DFT results

Compound & System & Method & Remark & Infrared intensity (per cell, field normal to the surface) [km/mol] \\
\hline
hydroxylated (101) face of α-cristobalite SiO$_2$ with 4.9 OH nm⁻² present as single silanols & band of the antisymmetric C-H stretch of CH3 bonded to Si (6 modes per cell) at the reacting site before the step O-SiMe3* + ZnEt2 → O-ZnEt* + SiMe3Et (earlier: SiMe3(NMe2) binds at O-H and loses NMe2 as HNMe2), supercell cross-section 1.6 nm² & rev-vdW-DF2 & not checked against measurements & 14 \\